Simulation summary

With r2SCAN, we obtain for neutral $\mathrm{V_{Ir}}$ in PtIrSc$_2$ (Cmmm) (supercell size: 32 atoms) a density of states within about 0.4 eV of the Fermi level of 0.471 states/eV per atom. Calculations on LaRh6Sn4 (P-6m2) with HSE06 yield a density of states within about 0.4 eV of the Fermi level of 0.317 states/eV per atom. With rev-vdW-DF2, we obtain for Ti (P6/mmm) a density of states within about 0.4 eV of the Fermi level of 1.187 states/eV per atom. Calculations on ZrScLa$_2$As$_4$ (P2/m) with r²SCAN+SOC yield a density of states within about 0.4 eV of the Fermi level of 0.281 states/eV per atom. With r2SCAN, we obtain for neutral $\mathrm{Ca_{Ba}}$ (site 1 of 4) in Ca$_2$SrBa$_9$ (P4/mmm) (supercell size: 24 atoms) a density of states within about 0.4 eV of the Fermi level of 1.449 states/eV per atom. Calculations on $\mathrm{Fe_{Ni}}$ (next to 3 Ge and 3 Si) in ordered PtNiGe$_{1.25}$Si$_{0.75}$ (Cm) (1 in every 8 substituted) with AM05 yield a density of states within about 0.4 eV of the Fermi level of 0.329 states/eV per atom. Calculations on CdCu$_2$GeSe$_2$Te$_2$ (Fmm2) with r²SCAN+SOC yield a density of states within about 0.4 eV of the Fermi level of 0.089 states/eV per atom. Calculations on neutral $\mathrm{Pd_{In}}$ in InPd$_6$Mn (P4/mmm) (supercell size: 32 atoms) with LDA (VWN) yield a density of states within about 0.4 eV of the Fermi level of 1.003 states/eV per atom, a spin polarisation near the Fermi level of 4.56 %, a net spin moment of the cell of 17.68 μB and a largest spin moment on one atom of 3.836 μB. Calculations on Ga$_3$Au$_6$Sr$_2$ (R$\bar{3}$c) with SCAN+rVV10 yield a density of states within about 0.4 eV of the Fermi level of 0.315 states/eV per atom. With PBEsol, we obtain for neutral $\mathrm{V_{Ta}}$ (next to 2 Au and 12 Ta) in Au$_2$Ta$_3$ (I4/mmm) (supercell size: 25 atoms) a density of states within about 0.4 eV of the Fermi level of 0.614 states/eV per atom. Calculations on Ca2RhPt3 (R-3m) with SOGGA yield a density of states within about 0.4 eV of the Fermi level of 0.527 states/eV per atom. With r2SCAN, we obtain for $\mathrm{C_{B}}$ in TaTi$_2$B$_6$ (P6/mmm) (1 in every 18 substituted) a density of states within about 0.4 eV of the Fermi level of 0.237 states/eV per atom. With PBEsol, we obtain for $\mathrm{Fe_{V}}$ (next to 8 V) in RhV$_8$ (I4/mmm) (1 in every 24 substituted) a density of states within about 0.4 eV of the Fermi level of 1.005 states/eV per atom. With HSE06, we obtain for neutral $\mathrm{Zr_{Mg}}$ in NiRhZrMg (F$\bar{4}$3m) (supercell size: 32 atoms) a density of states within about 0.4 eV of the Fermi level of 0.541 states/eV per atom. Calculations on Pd$_2$Hf$_2$Te$_7$Cl (Cm) (large pair separation) with HSE06 yield a density of states within about 0.4 eV of the Fermi level of 0.277 states/eV per atom. With r2SCAN, we obtain for Sb substituting for Pb (6-fold site) in Rh3Pb2S2 (R-3m) (1 in 8) (remark: doubtful: the average over energy may be far from the value at the Fermi level itself, and can even change the other way) a density of states within about 0.4 eV of the Fermi level of 0.523 states/eV per atom. Calculations on D022 TaAl3 (I4/mmm) with OFR2 yield a density of states within about 0.4 eV of the Fermi level of 0.175 states/eV per atom. With PBEsol, we obtain for $\mathrm{Cr_{Fe}}$ in iron disilicide (FeSi$_2$) (P4/mmm) (1 in every 8 substituted) a density of states within about 0.4 eV of the Fermi level of 0.359 states/eV per atom. With BEEF-vdW, we obtain for $\mathrm{Ta_{Nb}}$ in C14 Laves phase Co$_2$Nb (1 in every 12 substituted) a density of states within about 0.4 eV of the Fermi level of 1.578 states/eV per atom, a spin polarisation near the Fermi level of -12.91 %, a net spin moment of the cell of 18.3 μB and a largest spin moment on one atom of 1.127 μB. With SG4, we obtain for $\mathrm{Ca_{Mg}}$ in InSc$_2$Mg (Fm$\bar{3}$m) (1 in every 8 substituted) a density of states within about 0.4 eV of the Fermi level of 0.889 states/eV per atom. Calculations on neutral $\mathrm{Cr_{Al}}$ in AlCr$_6$P (Pm$\bar{3}$) (supercell size: 32 atoms) with LAK yield a density of states within about 0.4 eV of the Fermi level of 0.736 states/eV per atom. With HSE06, we obtain for neutral $\mathrm{Ir_{Al}}$ in SnAl$_3$IrY$_3$Ge (P3) (supercell size: 27 atoms) a density of states within about 0.4 eV of the Fermi level of 0.252 states/eV per atom. Calculations on SnNi$_4$Ag (F$\bar{4}$3m) with GAM yield a density of states within about 0.4 eV of the Fermi level of 1.170 states/eV per atom. Calculations on neutral $\mathrm{Cu_{Al}}$ (next to 10 Al and 2 Cu) in Al$_7$Cu (Fm$\bar{3}$m) (supercell size: 64 atoms) with r²SCAN+D3(BJ)-ATM yield a density of states within about 0.4 eV of the Fermi level of 0.354 states/eV per atom.